First-principles data

At the r²SCAN level, the V_W^0 defect in WGa4 intermetallic (Im-3m) (in the tungsten-rich limit, using a cell of 40 atoms) shows an E_form of 4.51 eV.
At the MACE-MPA-0 (machine-learned potential) level, a neutral Zn-on-In antisite in Mg5Zn2In (Fmmm) (32-atom cell, from the pure elements) shows an E_form of 0.09 eV.
According to r²SCAN+D3(BJ), a neutral Sn-on-Na antisite in Na2SnF6 (P-31m) (27-atom cell, from the pure elements) has an E_form of 5.36 eV.
According to r²SCAN, a neutral Zr vacancy (site 3 of 5) in Zr4InN (P2/m) (24-atom cell, from the pure elements) has an E_form of 2.03 eV.
At the SevenNet-l3i5 (machine-learned potential) level, the V_Sn^0 defect (next to 3 Ge and 1 Si) in ordered Sn0.3125Ge0.375Si0.3125 (P3m1) (64-atom supercell, referenced to the pure elements) shows an E_form of 1.44 eV.
At the DFT-LDA level, a neutral S vacancy (site 6 of 7) in Be3CdZn3S7 (R3m) (42-atom cell, from the pure elements) (remark: doubtful: it includes the strain energy of another functional's geometry) shows an E_form of 1.71 eV.
At the r²SCAN+D3(BJ) level, the V_N^0 defect (next to 4 Hf and 2 Sc) in scandium hafnium nitride (ScHf3N4) (Pm-3m) (32-atom supercell, referenced to the pure elements) shows an E_form of 4.43 eV.
At the GGA-PBEsol level, the O_i^0 defect in lithium titanium nitride (Li2TiN2) (P-3m1) (45-atom supercell, referenced to the pure elements) (remark: doubtful) shows an E_form of 1.24 eV.
At the r²SCAN level, the Fe_Co^0 defect in iron cobalt silicide (FeCoSi) (P-62m) (27-atom supercell, referenced to the pure elements) shows an E_form of 0.26 eV.
At the rev-vdW-DF2 level, the Nb_Mo^0 defect in Nb6MoSn intermetallic (Pm-3) (32-atom supercell, referenced to the pure elements) (remark: doubtful: it includes the strain energy of another functional's geometry) shows an E_form of 0.09 eV.
At the DFT-LDA level, a neutral C vacancy (site 2 of 3) in Ge4Si5C3 (P3m1) (36-atom cell, from the pure elements) (remark: doubtful: it includes the strain energy of another functional's geometry) shows an E_form of 0.91 eV.
At the MACE-MPA-0 (machine-learned potential) level, the V_Sc^0 defect (13-fold site) in Sc2Ni3Sn2 intermetallic (R3m) (28-atom supercell, referenced to the pure elements) shows an E_form of 3.24 eV.
At the HSE level, the V_Se^0 defect (3-fold site) in potassium lithium hafnium selenide (K2Li2HfSe4) (C2/m) (27-atom supercell, referenced to the pure elements) (remark: doubtful: it includes the strain energy of another functional's geometry) shows an E_form of 4.15 eV.
At the MS1 level, the H_i^0 defect in MnGa4Al intermetallic (I4/mcm) (24-atom supercell, referenced to the pure elements) (remark: doubtful: it includes the strain energy of another functional's geometry) shows an E_form of 0.50 eV.
According to GGA-PBEsol, a neutral Al-on-Au antisite in ZrAuAl2 (P4/mmm) (32-atom cell, from the pure elements) has an E_form of -0.01 eV.
According to r²SCAN+SOC, the V_Ir^0 defect (site 4 of 4) in W2Ir9Pt intermetallic (P4/mmm) (48-atom supercell, referenced to the pure elements) (remark: doubtful: it includes the strain energy of another functional's geometry) has an E_form of 2.22 eV.
At the GGA-PBEsol level, the V_Rh^0 defect in ZrRh2Cu intermetallic (P4/mmm) (32-atom supercell, referenced to the pure elements) shows an E_form of 1.82 eV.
At the SOGGA11 level, the V_Cs^0 defect in NaCs2AsBr6 (Fm-3m) (30-atom supercell, referenced to the pure elements) (remark: doubtful: it includes the strain energy of another functional's geometry) shows an E_form of 3.58 eV.
At the GGA-PBEsol level, a neutral Ni vacancy (site 2 of 2) in Ni3Se4O10Cl2 (C2/m) (38-atom cell, from the pure elements) (remark: not the ground state; doubtful: the cell isn't fully relaxed) shows an E_form of 2.28 eV.
According to r²SCAN+D3(BJ)-ATM, the Mg_Ir^0 defect (6-fold site) in C14 Ir2Mg (in the iridium-rich limit, using a cell of 36 atoms) has an E_form of 1.11 eV.
At the PET-OMat-S (machine-learned potential) level, a neutral Sc vacancy (14-fold site) in Sc4Rh2PtGa (R-3m) (32-atom cell, from the pure elements) shows an E_form of 1.88 eV.
At the HSE level, the Rh_Ga^0 defect (next to 4 Fe and 8 Rh) in FeRh4AuGa2 intermetallic (P4/mmm) (32-atom supercell, referenced to the pure elements) (remark: doubtful: it includes the strain energy of another functional's geometry) shows an E_form of 2.58 eV.
At the WC level, the Sb_In^0 defect (site 3 of 3) in Al5In3P6Sb2 (Cm) (48-atom supercell, referenced to the pure elements) (remark: doubtful: it includes the strain energy of another functional's geometry) shows an E_form of 2.06 eV.
According to DFT-LDA, the V_In^0 defect (site 2 of 2) in indium gallium antimonide (In4Ga3Sb7) (I-4m2) (28-atom supercell, referenced to the pure elements) (remark: doubtful: it includes the strain energy of another functional's geometry) has an E_form of 2.58 eV.
According to GGA-PBEsol, a neutral O vacancy in CsMnO6At (P312) (27-atom cell, from the pure elements) has an E_form of -0.14 eV.
At the PET-OMAD-S (machine-learned potential) level, the V_Ga^0 defect (site 1 of 2) in SrPd2Ga intermetallic (R-3m) (48-atom supercell, referenced to the pure elements) shows an E_form of 1.85 eV.
At the GGA-PBEsol level, the V_Sc^0 defect (next to 2 C and 4 N) in Sc5CN4 (I4/m) (30-atom supercell, referenced to the pure elements) shows an E_form of 8.92 eV.
At the HSE level, the Mg_Sc^0 defect in magnesium scandium indium nitride (MgSc2InN) (P4/mmm) (30-atom supercell, referenced to the pure elements) (remark: doubtful: it includes the strain energy of another functional's geometry) shows an E_form of 1.63 eV.
At the PET-OMat-S (machine-learned potential) level, the La_Ag^0 defect in SrLa2Ag2Al7 intermetallic (C2/m) (36-atom supercell, referenced to the pure elements) shows an E_form of 1.68 eV.
At the GGA-PBEsol level, the B_i^0 defect in Ir3Sc3BGe2 (P31m) (27-atom supercell, referenced to the pure elements) shows an E_form of 0.69 eV.
According to r²SCAN, the V_Mg^0 defect (site 2 of 2) in magnesium zinc oxide (MgZn2O3) (Pm) (24-atom supercell, referenced to the pure elements) has an E_form of 8.54 eV.
At the r²SCAN+D3(BJ)+SOC level, a neutral Pd-on-Pt antisite (4-fold site) in Ca2Pt3PdGe4 (P-4m2) (30-atom cell, from the pure elements) (remark: doubtful: it includes the strain energy of another functional's geometry) shows an E_form of 0.19 eV.